First-principles data

According to r²SCAN+rVV10, Cu₂CdGeTe₂Se₂ [C2] has a BTE-calculated LTC along the a axis at 300 K using r2SCAN of 3.62 W m-1 K-1, a b-axis lattice thermal conductivity at 300 K from the Boltzmann transport equation with r2SCAN of 3.85 W m-1 K-1, a lattice thermal conductivity along [001] at 300 K obtained by solving the BTE with r2SCAN force constants of 3.95 W m-1 K-1, a MFP below which phonons contribute 50% of κ_lat at 300 K (r²SCAN, BTE) of 110.8 nm, a r2SCAN-BTE orientationally averaged lattice thermal conductivity at 300 K in the isotopically pure limit of 3.77 W m-1 K-1 and a Γ_4ph/Γ_total of heat-carrying phonons at 300 K (r2SCAN, BTE) of 15.9 %.

At the GGA-PBEsol level, ScNi₂In [Fm3̄m] shows a calculated density of 7.79 g/cm³, a formation energy with respect to competing phases of 7 meV per atom and an electronic density of states at the Fermi level N(E_F) of 0.60 per eV per atom.

At the HSE06+D3 level, K3Sb [P63/mmc] shows a calculated electronic band gap of 1.10 eV. Experiment gives it a band gap of 1.1 eV (hexagonal, Na3As type, n-type).

At the r²SCAN level, Ir3Si [I4/mcm] shows a ratio of the second-largest to the largest principal plasma energy of 0.90, a solar absorptance of a flat surface of 43 %, a T_vis (daylight, 10 nm thick film) of 13 %, a −Re(ε)/Im(ε) at a wavelength of 633 nm of 0.00, a spectral reflectance at 633 nm of 58 % and a difference in %R between polarizations (λ = 633 nm) of 3 points.

At the r²SCAN, of the electrons alone, at long wavelengths level, Pb₇Ti₃O₂₀ [Cmmm] shows a refractive index anisotropy (Δn) of 0.147 and an index of refraction of 2.579.

According to r²SCAN+U, CaMoO3 [Pnma] has a net magnetization of 0.00 μB per atom.

At the r²SCAN+DMFT at 600 K with a fixed double counting, paramagnetic, with an assumed rate for phonons level, MnNi7 [Fm-3m] shows a DMFT resistivity at 600 K of 37 μΩ·cm.

According to Eliashberg theory (on r²SCAN's linear response, with PBEsol's spin-orbit correction), LuPdAl [P6̄2m] has a λ_ep⟨(ħω)²⟩ in r²SCAN, including any correction for spin–orbit coupling of 123 meV² and a logarithmic average phonon frequency ω_log in r2SCAN, including any spin-orbit correction of 11.2 meV.